Computed values

Crystal  Symmetry  System  Theory  Spin population summed over all Hg atoms [electrons]  Spin population summed over all Mg atoms [electrons]  Spin population summed over all O atoms [electrons]
MgO  Fm-3m  Hg on Mg's site, charge -1, spin 1/2, about Oh symmetry  HSE06 hybrid DFT  0.32  0.12  0.55